First-principles data

Y-substituted CaTiO3 perovskite (2 Y replacing Ti, 1 O vacancy, 8-f.u. cell), most favorable arrangement found, cell and ions relaxed, space group P1, referred to pseudo-cubic axes a ≤ b ≤ c | LDA (remark: the same calculation in r2SCAN+rVV10 missed its lab check; the cell is polar, so this may be a frozen ferroelectric's response) | frequency of the b-polarised soft phonon: 118 cm-1